Simulation summary

Cl4 K1 O2 Rb1 Ru1 in No. 119 was studied in DFT (r2SCAN) (remark: doubtful: two programs disagree under PBEsol), where its frequency of the lowest Γ-point optical mode (negative values denote imaginary frequencies) equals -130.4 cm^-1.

Within DFT-PBEsol, Cr1 W2 in No. 12 is found to have a frequency of the lowest Γ-point optical mode (negative values denote imaginary frequencies) of 122.1 cm^-1.

Within DFT-PBEsol, Al1 H1 Rb1 Sb1 in No. 160 is found to have a frequency of the lowest Γ-point optical mode (negative values denote imaginary frequencies) of 68.98 cm^-1, an average ε_∞ of 7.012 and a direction-averaged n(0) of 2.648.

La2Pd2PSbO2 in P4mm was studied in DFT-PBEsol, where its frequency of the lowest Γ-point optical mode (negative values denote imaginary frequencies) equals 52.02 cm^-1.

MnAu2Ga in Fm-3m (+2.4% uniaxial strain along [110]) was studied in hybrid DFT (HSE06), where its frequency of the lowest Γ-point optical mode (negative values denote imaginary frequencies) equals 65.28 cm^-1.

Within DFT-PBEsol, Ag1 B1 in No. 139 is found to have a frequency of the lowest Γ-point optical mode (negative values denote imaginary frequencies) of 94.91 cm^-1, a phonon resistivity ρ_ph perpendicular to c at T = 300 K of 11.15 μΩ cm, a ρ_c (phonon-limited, 300 K) of 20.80 μΩ cm, a dimensionless electron–phonon coupling λ_el-ph of 0.433 and an electron mean free path at 300 K of 8.891 nm.

C1 Hf2 N3 Zr2 in No. 164 was studied in DFT-PBEsol, where its frequency of the lowest Γ-point optical mode (negative values denote imaginary frequencies) equals 99.93 cm^-1, its phonon resistivity ρ_ph perpendicular to c at T = 300 K equals 29.58 μΩ cm, its ρ_c (phonon-limited, 300 K) equals 11.25 μΩ cm, its dimensionless electron–phonon coupling λ_el-ph equals 0.391 and its electron mean free path at 300 K equals 8.095 nm.

Within DFT (r2SCAN), palladium monogermanide in No. 198 is found to have a frequency of the lowest Γ-point optical mode (negative values denote imaginary frequencies) of 62.06 cm^-1.